DFT results

1. In3Pt2Ti2Y (Amm2): r²SCAN reflectivity at 450 nm 53 %, reflectivity at 550 nm 58 %, reflectivity at 633 nm 57 %, reflectivity at 650 nm 57 %
2. Pd2Ga (Pnma): r²SCAN reflectivity at 450 nm 52 %, reflectivity at 550 nm 59 %, reflectivity at 633 nm 63 %, reflectivity at 650 nm 63 %